* ScSbSe3 [R3m, #160], atomically thin sheet, number of layers: 1: r2SCAN+D3(BJ) (remark: doubtful) ionization energy 6.52 eV